Simulation summary

Formula, Symmetry, Theory, "Energy of the next band above the CBM at the same k-point, relative to the CBM [eV]", Minimum VB1–VB2 splitting over states near the VBM [eV], Minimum eigenvalue of the hole effective-mass tensor [m_0], m_h* along the heaviest direction [m_0], abs(E_v↑ − E_v↓) [eV], VB1–VB2 splitting at the VBM [eV]
O₁₃Te₅Y₂, P1̄, r²SCAN, 0.18, 0.09, 1.38, 6.11, 0.00, 0.26